Computed values

compound	space group	method	mean atomic volume [Å³/atom]
TaRh3Si	P2/m	r2SCAN	14.1